DFT results

According to SevenNet-l3i5 (machine-learned potential), ordered In0.75Ga0.25N in Cm, no. 8 has a volume of 15 Å³ per atom.
At the CHGNet 0.3.0 (machine-learned potential) level, Pb3Sn in P63/mmc, no. 194 (remark: doubtful: it relaxed to a cell whose proportions differ from the given one's by over 8%) shows a volume of 32 Å³ per atom.